Computed values

reaction Ru(CH2CHCH2)2(cod)(g) + 28 O3(g) → Ru(s) + 14 CO2(g) + 11 H2(g) + 28 O2(g), cod: 1,5-cyclooctadiene / CCSD(T) with measured sublimation enthalpies / 298 K reaction enthalpy: -100.94 eV
reaction MoHCp(CO)3(g) + 1/4 CH3CH2OH(g) → Mo(s) + 13/8 CH2CHCCH(g) + 1/4 CH3CHO(g) + 3/2 CO2(g) / ωB97M(2) with measured sublimation enthalpies (remark: the same calculation in ωB97M-V missed its lab check) / 298 K reaction enthalpy: 2.84 eV